Calculated properties

aluminum thiophosphate [P-42c] by LDA (VWN) → calculated electronic band gap 2.2 eV